Calculations on a nanosheet of BiSbSeTe2 (space group R3m) (2-layer stack) with PBE+D3(BJ) (remark: doubtful) yield a valence band maximum below the vacuum level of 5.45 eV.